Compound	System	Theory	Remark	Result
amorphous HfO₂ with 6.7 OH per 100 Å² of surface	reaction O-H* + HfCp2Cl2 → O-Hf(C5H5)2Cl* + HCl (HfCp2Cl2 = dichlorobis(cyclopentadienyl)hafnium) at a full inhibitor layer of acetylacetone (enol) (bound by Hacac + OH* → C5H7O2* + H2O; 3.3 per nm²), less one molecule per cell,, 1.19 nm² supercell	HSE06-D3(BJ)//r2SCAN+rVV10	not checked against measurements; a spectator ligand has slipped on or left its metal; one patch of a glass that a learned potential made	ΔE_rxn (separated reactants → separated products) 2.49 eV
amorphous Al2O3 with 7.2 OH per nm²	C atom (bonded to 3 H and C) of intact adsorbed SiMe3(OEt), coverage 0.90 per nm²	r2SCAN ΔSCF on r2SCAN+rVV10 geometries	not checked against measurements; one small patch, and a learned potential made the glass; the surface is metastable, as it has a lower form	core-level C 1s binding-energy shift (relative to C bonded to 3 H and C in gaseous SiMe3(OEt)) -0.01 eV; initial-state part of the C 1s shift (relative to C bonded to 3 H and C in gaseous SiMe3(OEt)) 0.96 eV; final-state (screening) part of the C 1s shift (relative to C bonded to 3 H and C in gaseous SiMe3(OEt)) -0.97 eV
rutile (titania)	H-H pair (Hᵢ–Hᵢ), charge state 0, total spin 1, approximate point group C1	r2SCAN on HSE06 geometries	-	total spin population on the H atoms 0.00 electrons; total spin population on the O atoms 0.02 electrons; total spin population on the Ti atoms 1.98 electrons
solid Zr(C6H8B)(C7H7) (C6H8B has SMILES CB1C=C[CH-]C=C1, C7H7 has SMILES C1=CC=C[CH-]C=C1)	molecular crystal of Pbca symmetry, primitive cell containing 8 formula units	PBE0-D4//rev-vdW-DF2	the same calculation in rev-vdW-DF2 missed its lab check on differences between like compounds	static sublimation energy without vibrational contributions 97.1 kJ/mol; estimated sublimation enthalpy ΔH_sub at 298 K (static ΔE_sub − 2RT) 92.1 kJ/mol; D4 dispersion correction to the static sublimation energy 100.8 kJ/mol
gas-phase reaction Al(CH3CH(CH2)CH3)Cl2 → Al(CH3)Cl2 + CH3CHCH2	-	r2SCAN+rVV10//PBE0-D3(BJ)	the same calculation in ωB97M-V missed its lab check on main-group barriers	transition-state enthalpy relative to reactants at 298 K, one step 125.3 kJ/mol
t-HfO₂ (space group P42/nmc) co-doped with 6.25% Gd and 6.25% Sc on cation sites plus 3.12% compensating V_O per O site	zero pressure, one Hf₂₈Gd₂Sc₂O₆₂ SQS	LDA	the same calculation in r2SCAN+rVV10 missed its lab check; the tetragonal cell is distorted, and is tetragonal only on average	energy relative to the polar orthorhombic Pca2_1 phase -17.4 meV per formula unit
clean Ru(0001)	one impact of a neutral 15 eV Ar atom, incidence: normal, aim offset: 0.1 Å from the highest Ru, impact parameters: 0.10 Å (Ru, top) and 1.48 Å (Ru, 2.0 Å below top), slab: 0 K	r2SCAN molecular dynamics	not checked against measurements; one trajectory, not a mean	kinetic energy of the scattered Ar 4.69 eV; ratio of outgoing to incoming kinetic energy for scattered argon 31.2 %; outgoing angle of the reflected argon atom with respect to the surface normal 8 degrees; total scattering angle of reflected Ar with respect to the incident beam direction 172 degrees
free pair of neutral arsenic and xenon atoms	collision treated classically, repulsive wall only, lowest state found, as a function of relative translational energy	scalar-relativistic r2SCAN	not checked against measurements	elastic momentum-transfer cross section Q_m at 100 eV 5.24 Å²; elastic momentum-transfer cross section Q_m at 300 eV 3.19 Å²; elastic momentum-transfer cross section Q_m at 1000 eV 1.75 Å²; elastic momentum-transfer cross section Q_m at 3000 eV 0.911 Å²